First-principles data

- LuCuSb2 (lutetium copper antimonide) (P4/nmm), r2SCAN-optimized geometry: PBEsol + Boltzmann transport with a constant mean free path (remark: the same calculation in r2SCAN missed its lab check; the mean Hall coefficient's sign depends on the scattering that is assumed; so anisotropic that a polycrystal's value can lie far from the mean) ordinary weak-field Hall coefficient at 295 K (negative if electron-like) (field along a) -0.449 ×10⁻¹⁰ m³/C, ordinary weak-field Hall coefficient at 295 K (negative if electron-like) (field along c) 1.39 ×10⁻¹⁰ m³/C, ordinary weak-field Hall coefficient at 295 K (negative if electron-like) (averaged over directions) 0.165 ×10⁻¹⁰ m³/C
- intermetallic Zr5Al4 (P6_3/mcm), r2SCAN-optimized geometry: HSE06 + Boltzmann transport with a constant mean free path (remark: the same calculation in r2SCAN missed its lab check; so anisotropic that a polycrystal's value can lie far from the mean) ordinary weak-field Hall coefficient at 295 K (negative if electron-like) (field along a) -1.14 ×10⁻¹⁰ m³/C, ordinary weak-field Hall coefficient at 295 K (negative if electron-like) (field along c) 8.99 ×10⁻¹⁰ m³/C, ordinary weak-field Hall coefficient at 295 K (negative if electron-like) (averaged over directions) 2.23 ×10⁻¹⁰ m³/C
- intermetallic NaAuSn (Pnma), geometry optimized at the r²SCAN level, axis convention b < a < c: HSE06 + Boltzmann transport with a constant mean free path (remark: the same calculation in r2SCAN missed its lab check) ordinary weak-field Hall coefficient at 295 K (negative if electron-like) (field along a) 1.26 ×10⁻¹⁰ m³/C, ordinary weak-field Hall coefficient at 295 K (negative if electron-like) (field along b) -4.67 ×10⁻¹⁰ m³/C, ordinary weak-field Hall coefficient at 295 K (negative if electron-like) (field along c) -5.08 ×10⁻¹⁰ m³/C, ordinary weak-field Hall coefficient at 295 K (negative if electron-like) (averaged over directions) -2.83 ×10⁻¹⁰ m³/C
- Heusler LiNi2Sn, r2SCAN-optimized geometry: r²SCAN + SOC + Boltzmann transport with a constant relaxation time (remark: the same calculation in r2SCAN missed its lab check on Hall coefficients for a constant mean free path; the lattice has imaginary phonons at 295 K in one or more functionals) ordinary weak-field Hall coefficient at 295 K (negative if electron-like) 0.299 ×10⁻¹⁰ m³/C
- intermetallic LaNi2In (Pmma), geometry optimized at the r²SCAN level, axis convention b < a < c: LAK + Boltzmann transport with a constant relaxation time (remark: the same calculation in r2SCAN missed its lab check on Hall coefficients for a constant mean free path) ordinary weak-field Hall coefficient at 295 K (negative if electron-like) (field along a) 1.89 ×10⁻¹⁰ m³/C, ordinary weak-field Hall coefficient at 295 K (negative if electron-like) (field along b) -4.91 ×10⁻¹⁰ m³/C, ordinary weak-field Hall coefficient at 295 K (negative if electron-like) (field along c) 0.093 ×10⁻¹⁰ m³/C, ordinary weak-field Hall coefficient at 295 K (negative if electron-like) (averaged over directions) -0.976 ×10⁻¹⁰ m³/C
- LaPtGe (lanthanum platinum germanide) (I4_1md), r2SCAN-optimized geometry: HSE06 + Boltzmann transport with a constant mean free path (remark: the same calculation in r2SCAN missed its lab check) ordinary weak-field Hall coefficient at 295 K (negative if electron-like) (field along a) 3.41 ×10⁻¹⁰ m³/C, ordinary weak-field Hall coefficient at 295 K (negative if electron-like) (field along c) 0.140 ×10⁻¹⁰ m³/C, ordinary weak-field Hall coefficient at 295 K (negative if electron-like) (averaged over directions) 2.32 ×10⁻¹⁰ m³/C
- Heusler Cu2HfAl (Fm-3m): PBEsol + Boltzmann transport with electron-phonon scattering (remark: the same calculation in r2SCAN missed its lab check on Hall coefficients for a constant mean free path) ordinary weak-field Hall coefficient at 295 K (negative if electron-like) -2.49 ×10⁻¹⁰ m³/C, phonon-limited Hall mobility at 295 K 19 cm²/(V s)
- intermetallic YCd3 (Cmcm), r2SCAN-optimized geometry with lattice parameters c < a < b: r²SCAN + Boltzmann transport with a constant relaxation time (remark: this method missed its lab check on Hall coefficients for a constant mean free path; the mean Hall coefficient's sign depends on the scattering that is assumed) ordinary weak-field Hall coefficient at 295 K (negative if electron-like) (field along a) -1.37 ×10⁻¹⁰ m³/C, ordinary weak-field Hall coefficient at 295 K (negative if electron-like) (field along b) -1.31 ×10⁻¹⁰ m³/C, ordinary weak-field Hall coefficient at 295 K (negative if electron-like) (field along c) 0.565 ×10⁻¹⁰ m³/C, ordinary weak-field Hall coefficient at 295 K (negative if electron-like) (averaged over directions) -0.705 ×10⁻¹⁰ m³/C
- intermetallic Y3Cu4Sn4 (Immm), relaxed using the r2SCAN functional, a the shortest axis and c the longest: HSE06 + Boltzmann transport with a constant relaxation time (remark: the same calculation in r2SCAN missed its lab check on Hall coefficients for a constant mean free path; so anisotropic that a polycrystal's value can lie far from the mean) ordinary weak-field Hall coefficient at 295 K (negative if electron-like) (field along a) 5.73 ×10⁻¹⁰ m³/C, ordinary weak-field Hall coefficient at 295 K (negative if electron-like) (field along b) 2.50 ×10⁻¹⁰ m³/C, ordinary weak-field Hall coefficient at 295 K (negative if electron-like) (field along c) 12.9 ×10⁻¹⁰ m³/C, ordinary weak-field Hall coefficient at 295 K (negative if electron-like) (averaged over directions) 7.05 ×10⁻¹⁰ m³/C
- Chevrel phase CdMo6S8, r2SCAN-optimized geometry: r²SCAN + SOC + Boltzmann transport with a constant relaxation time (remark: the same calculation in r2SCAN missed its lab check on Hall coefficients for a constant mean free path) ordinary weak-field Hall coefficient at 295 K (negative if electron-like) (field along a) 0.760 ×10⁻¹⁰ m³/C, ordinary weak-field Hall coefficient at 295 K (negative if electron-like) (field along c) -8.72 ×10⁻¹⁰ m³/C, ordinary weak-field Hall coefficient at 295 K (negative if electron-like) (averaged over directions) -2.40 ×10⁻¹⁰ m³/C
- L12 TiPt3 (Pm-3m), r2SCAN-optimized geometry: PBEsol + Boltzmann transport with a constant relaxation time (remark: the same calculation in r2SCAN missed its lab check on Hall coefficients for a constant mean free path; the mean Hall coefficient's sign depends on the scattering that is assumed; may not be converged) ordinary weak-field Hall coefficient at 295 K (negative if electron-like) 13.5 ×10⁻¹⁰ m³/C
- Heusler Au2ZrIn (Fm-3m), r2SCAN-optimized geometry: LAK + Boltzmann transport with a constant mean free path (remark: the same calculation in r2SCAN missed its lab check) ordinary weak-field Hall coefficient at 295 K (negative if electron-like) -4.46 ×10⁻¹⁰ m³/C